Calculated properties

| formula | case | functional | remark | electric field across the film thickness (negative when opposing the polarisation) [MV/cm] |
|---|---|---|---|---|
| ferroelectric o-phase (Pca21) ZrO₂ (001) layer between two grounded Ir (111) contacts | 8-cation-layer monodomain film, abrupt interfaces, face-centered cubic iridium strained to match, cubic fluorite as the polarization reference | PBEsol on r²SCAN+rVV10 geometries | not checked against measurements; the electrode is strained by up to 6.2% | 0.0 |